{"compound": "ring-opening step cyclo[C(CC)CHCH(O)CHCH]* -> CHCHCH(O)CHCCC* on the Ru(10-11) surface", "method": "r2SCAN+rVV10//rev-vdW-DF2", "remark": "not checked against measurements", "reaction energy (each species adsorbed separately) [eV]": 0.35}
{"compound": "SiMe3(NMe2) adsorbed on amorphous SiO2 with 4.1 OH per nm²", "system": "coverage 0.69 per nm², intact", "method": "r2SCAN+rVV10", "remark": "one small patch, and a learned potential made the glass; the surface is metastable, as it has a lower form", "net Bader charge on the adsorbate [e]": 0.13, "vacuum level shift on adsorption [eV]": -0.50}
{"compound": "clean (110) surface of molybdenum", "system": "reaction MoO2Cl2 → MoO2Cl* + Cl* at a full inhibitor layer of hexanethiol (bound by HexSH → C6H13* + S* + ½ H2; 2.6 per nm²), lateral cell area: 1.54 nm²", "method": "optB88-vdW//r2SCAN+rVV10", "remark": "not checked against measurements; a higher saddle may lie on the way; from a constrained structure, not a true saddle; the inhibitors move aside, over an unknown barrier", "transition-state energy (relative to the separated reactants) [eV]": -2.02, "activation barrier (from the adsorbed state) [eV]": 0.26}
{"compound": "In-Ga-Zn oxide (amorphous, 1:1:2 metal atomic ratio)", "system": "O atom (neighbours Ga at 1.91 Å (which has 4 O), Zn at 1.93 Å (3 O), Zn at 2.17 Å (4 O), In at 2.58 Å (6 O); 2.42 Å from the defect) at interstitial H (charge 0; as H on metal; nearest metals Zn at 1.8 Å, Zn at 1.8 Å, Ga at 2.5 Å, Zn at 2.9 Å and Zn at 3.0 Å)", "method": "LAK on r2SCAN geometries", "remark": "a learned potential made the glass; the structure isn't a minimum in HSE06; this form is never the stable one in HSE06", "net s spin on the atom (in its PAW sphere) [electrons]": 0.004, "net p spin on the atom (in its PAW sphere) [electrons]": 0.098}
{"compound": "hexagonal BiPd", "space_group": "P63/mmc, No. 194", "system": "cell and coordinates from the r²SCAN meta-GGA", "method": "r2SCAN+SOC", "product ρλ of resistivity and mean free path (constant mean free path, along a) [×10⁻¹⁶ Ω m²]": 11.6, "product ρλ of resistivity and mean free path (constant mean free path, along c) [×10⁻¹⁶ Ω m²]": 14.3, "product ρλ of resistivity and mean free path (constant mean free path, from the conductivity's mean over directions) [×10⁻¹⁶ Ω m²]": 12.4}
{"compound": "substitutional defect Hf_W in an unsupported 2H-WSe2 sheet one monolayer thick", "method": "HSE06", "remark": "a lower bound, as the guest's own compounds aren't counted; not checked against measurements", "formation energy when neutral (W-rich, with Hf from hcp Hf) [eV]": -0.79, "formation energy when neutral (Se-rich, with Hf from hcp Hf) [eV]": -2.73}
{"compound": "Co/Si-terminated CoSi(100) with adsorbed SiH3CH2CHCH2", "method": "detailed balance with unit sticking on optB88-vdW//rev-vdW-DF2", "remark": "the same calculation in rev-vdW-DF2 missed its lab check on binding energies; some starts fell apart, so it may be short-lived", "log10 of the desorption rate constant in s⁻¹ (200 °C)": -3.0, "log10 of the desorption rate constant in s⁻¹ (300 °C)": 0.7, "log10 of the desorption rate constant in s⁻¹ (400 °C)": 3.3}
{"compound": "bare amorphous HfO2 surface", "system": "reaction Hf* + 2 BF3(g) → [2 B in Hf's place, with 2 F adsorbed]* + HfF4(g) at a top Hf atom (originally bonded to 5 O), lateral cell area of 1.19 nm²", "method": "ωB97M-V//r2SCAN+rVV10", "remark": "not checked against measurements; one patch of a glass that a learned potential made", "reaction energy of the conversion [eV]": -2.39}
{"compound": "Zr", "space_group": "P63/mmc", "system": "Ru migration by the interstitial mechanism", "method": "PBEsol on r2SCAN geometries", "remark": "not checked against measurements; activation energies built on it missed their lab check", "migration barrier (in all three dimensions) [eV]": 0.26}
{"compound": "amorphous In-Ga oxide (In:Ga = 1:5)", "system": "O atom (neighbours Ga at 1.83 Å (which has 4 O), Ga at 1.86 Å (3 O), In at 2.15 Å (6 O); 2.68 Å from the defect) at an O vacancy (charge +1; the missing O was bonded to 3 Ga; nearest metals Ga at 1.8 Å, Ga at 2.2 Å, Ga at 2.2 Å, Ga at 2.7 Å and Ga at 3.4 Å)", "method": "HSE06 on r2SCAN geometries", "remark": "a learned potential made the glass; this form is never the stable one in HSE06", "net s spin on the atom (in its PAW sphere) [electrons]": 0.008, "net p spin on the atom (in its PAW sphere) [electrons]": 0.049}
{"compound": "In2O3 in the amorphous state", "system": "O atom (bonded to 4 In at 2.11 to 2.22 Å), no defects, quench #4", "method": "HSE06 on r2SCAN geometries", "remark": "such values missed their lab check; a learned potential made the glass", "quadrupole coupling C_Q of ¹⁷O [MHz]": -2.15}
{"compound": "N at the Ir(111)/β-Si3N4(0001) coincidence interface", "system": "1 solute per 1.60 nm², 25:3 surface unit cell match, twist angle 30°, Si3N4 strain 3.2% and 3.2%", "method": "RPBE", "remark": "the same calculation in r2SCAN missed its lab check; an idealized interface, with no sites tried inside the Si3N4; includes a transfer of charge that parted faces wouldn't have", "Rice-Wang change in the work of separation per solute atom (negative if embrittling) (solute on the Si3N4 fracture surface) [eV]": 0.59}
{"compound": "BF2/Rh(211) adsorption system", "method": "r2SCAN+rVV10//rev-vdW-DF2", "remark": "the same calculation in rev-vdW-DF2 missed its lab check; the slab's lower magnetic state isn't used", "formation energy (against HF(g), BH3(g) and H2(g)) [eV]": -4.02}
{"compound": "substitutional Cl on the O site in amorphous In-Ga-O (In:Ga = 2:1)", "system": "O site, d(O–Ga) = 1.85, 1.87 Å and d(O–In) = 2.30 Å in the pristine structure, E_F = E_CBM, chemical potentials from ½Cl2 and ½O2", "method": "DD-PBE0", "remark": "a learned potential made the glass; not checked against measurements; one site in one model; may include the glass's own relaxation; includes a lasting rearrangement of the glass", "formation energy (charge -1) [eV]": 2.62}
{"compound": "diamond cubic Si", "system": "substitutional Zn (ZnSi), charge -1, spin 1/2, about Cs symmetry, nucleus: Si with 4 Si at 2.35 to 2.36 Å, 3.8 Å from the atom with the most spin", "method": "DD-PBE0 on HSE06 geometries", "remark": "the isotropic part lacks core polarization", "isotropic ²⁹Si hyperfine coupling a [MHz]": -12.2, "axial ²⁹Si hyperfine coupling b (A∥ = a + 2b) [MHz]": -4.20}
{"compound": "an isolated pair of neutral Cr and W atoms", "system": "lowest electronic state found, spin-unrestricted", "method": "scalar-relativistic MP2", "remark": "less sure, as one determinant describes the pair poorly; unlike r2SCAN's", "net number of unpaired spins (1.8 Å apart)": 2}
{"compound": "[Ta(SO4)2(OH)(H2O)3] in water", "system": "dodecahedral, singlet, ligand bound by 4 sulfuryl O; ligand, in any protonation state: sulfate", "method": "ωB97M-V/SMD//B3LYP-D4 with 12 explicit outer waters", "total intrinsic atomic orbital charge on the outer waters [e]": 0.53}
{"compound": "gaseous AsO2F", "system": "name: fluorodioxoarsenic", "method": "ωB97M-V//ωB97X-D3(BJ)", "remark": "not checked against measurements", "vertical ionization energy [eV]": 12.77, "adiabatic ionization energy [eV]": 12.24, "vertical electron affinity [eV]": 1.37, "adiabatic electron affinity [eV]": 2.99}
{"compound": "atomic O adsorbed on hydroxylated wurtzite ZnO(10-10), with 3.0 terminal OH, 3.0 bridging OH and 3.0 H2O per nm²", "system": "coverage 0.75 per nm², reacted: O2H (with OH from the surface, on Zn)", "method": "ωB97M-V//r2SCAN+rVV10", "remark": "not checked against measurements; other products may be lower", "reactive adsorption energy from the gas (negative if exothermic) [eV]": -1.77}
{"compound": "adatom of ruthenium on the (001)-oriented surface of Os2Al3-type Ru2Al3 terminated by aluminum atoms", "system": "unreconstructed, termination with the lowest surface energy", "method": "RPBE + transition-state theory with r2SCAN vibrations", "remark": "the same calculation in r2SCAN missed its lab check on pure metals' adatoms; uses lower magnetic states in which it wasn't relaxed", "log10 of the defect's own diffusion coefficient in cm²/s at 300 °C": -14.5, "log10 of the surface mass-transport diffusivity δD in cm³/s at 100 °C (stoichiometric crystal)": -52.2, "log10 of the surface mass-transport diffusivity δD in cm³/s at 300 °C (stoichiometric crystal)": -37.3, "log10 of the surface mass-transport diffusivity δD in cm³/s at 400 °C (stoichiometric crystal)": -33.2}
{"compound": "fluorinated alpha-Al2O3(0001), 15.3 F/nm²", "system": "reaction Al* + F* + CH3COOH(g) → Al(CH3COO)* + HF(g) at a top Al atom (originally bonded to 3 O and 3 F), lateral cell area of 1.37 nm²", "method": "HSE06-D3(BJ)//r2SCAN+rVV10", "remark": "not checked against measurements", "reaction energy of the ligand's uptake [eV]": 0.60}
{"compound": "orthorhombic Rh3La2Si5", "space_group": "Ibam, No. 72", "system": "geometry optimized at the r²SCAN level, axis convention c < a < b", "method": "r2SCAN+SOC", "product ρλ of resistivity and mean free path (constant mean free path, along a) [×10⁻¹⁶ Ω m²]": 36.7, "product ρλ of resistivity and mean free path (constant mean free path, along b) [×10⁻¹⁶ Ω m²]": 26.1, "product ρλ of resistivity and mean free path (constant mean free path, along c) [×10⁻¹⁶ Ω m²]": 20.2, "product ρλ of resistivity and mean free path (constant mean free path, from the conductivity's mean over directions) [×10⁻¹⁶ Ω m²]": 26.0}
{"compound": "two-atom system of uncharged Ca and Pd in free space", "system": "minimum-energy electronic state among those found", "method": "scalar-relativistic r2SCAN", "highest occupied orbital energy (1.2 Å apart) [eV]": -3.45, "highest occupied orbital energy (1.3 Å apart) [eV]": -3.41, "highest occupied orbital energy (1.4 Å apart) [eV]": -3.45, "highest occupied orbital energy (1.5 Å apart) [eV]": -3.52, "highest occupied orbital energy (1.6 Å apart) [eV]": -3.62, "highest occupied orbital energy (1.8 Å apart) [eV]": -3.81}
{"compound": "surface obtained by adsorbing 12.0 HF per nm² on bare a-InGaZnO4", "system": "lateral cell area of 1.16 nm²", "method": "r2SCAN+rVV10", "remark": "a rebuilt layer, which a real surface needn't reach; one patch of a glass that a learned potential made", "shift of the vacuum level from the unmodified surface (against the potential deep in the slab) [eV]": 0.92}
{"compound": "orthorhombic NaSi6", "space_group": "Cmcm, No. 63", "system": "r2SCAN-optimized geometry with lattice parameters a < b < c", "method": "PBEsol", "ballistic conductance per area (across the (111) plane) [×10¹⁵ S/m²]": 0.421}
{"compound": "bulk MgF2", "space_group": "P42/mnm", "system": "etch reaction MgF2(s) + Hacac(g) → MgF(acac)(g) + HF(g)", "method": "RPBE//r2SCAN+rVV10", "remark": "only r2SCAN+rVV10 has a lab check's verdict", "overall reaction energy per atom removed [eV]": 2.34}
{"compound": "amorphous silicon oxycarbide with 9% C and no H (modelled as Si42C10O64)", "system": "reaction Si-O + H2O → Si-OH + H-O of one molecule with one Si-O bond, at one 1.63 Å bond picked as typical, with the attacked Si bonded to 4 O, and the leaving O to 2 Si at an angle of 134° to the bond", "method": "r2SCAN+rVV10", "remark": "this method missed its lab check on reaction energies; the glass is a bond-switching model; the attacked bond doesn't fully break", "reaction energy (from the free gas and the empty glass, negative if favourable) [eV]": 0.55}
{"compound": "cubic AlMo3(100) slab", "space_group": "Pm-3n, No. 223", "system": "outer planes as cut: Mo/AlMo2/Mo/AlMo2 at depths of 0.0/1.2/2.5/3.7 Å", "method": "rev-vdW-DF2", "remark": "not checked against measurements", "work function [eV]": 4.33}
{"compound": "cubic Al", "space_group": "Fm-3m, No. 225", "system": "Ti-S complex (substitutional Ti and off-center substitutional S on two Al sites), cell with 108 lattice sites, actual separation 4.29 Å, nominal site separation 3.99 Å, no bridging host atom, S 3-fold coordinated to Al", "method": "r2SCAN", "remark": "this method missed its lab check on indium's pairs in Cu and Ag; may include binding to the vacancy beside S; the interaction reaches far, so further shells and periodic images may matter", "binding energy (positive if they attract) [eV]": 0.226}
{"compound": "clean (110) surface of tungsten", "system": "reaction MoCl5 → MoCl4* + Cl* at a full inhibitor layer of (dimethylamino)dimethyl(octyl)silane (bound by SiMe2(nOct)(NMe2) → SiC11H26N* + CH3*; 1.3 per nm²), less one molecule per cell,, lateral cell area: 1.48 nm²", "method": "rev-vdW-DF2//r2SCAN+rVV10", "remark": "not checked against measurements; other bonds change too; the inhibitors move aside, over an unknown barrier", "reaction energy (from the separated reactants to the adsorbed products) [eV]": -6.53}
{"compound": "In-Ga-Zn oxide (amorphous, 2:1:1 metal atomic ratio)", "system": "O atom (bonded to 4 In; 3.02 Å from the defect) at interstitial H (charge +1; as a hydroxyl; nearest metals In at 2.6 Å, Ga at 2.6 Å, In at 2.6 Å, Ga at 2.6 Å and In at 2.9 Å)", "method": "HSE06 on r2SCAN geometries", "remark": "such values missed their lab check; a learned potential made the glass; includes a lasting rearrangement of the glass", "quadrupole coupling C_Q of ¹⁷O [MHz]": -2.80}
{"compound": "gaseous SnH", "system": "name: tin monohydride", "method": "ωB97X-D3(BJ)", "Sn-H distance [Å]": 1.768}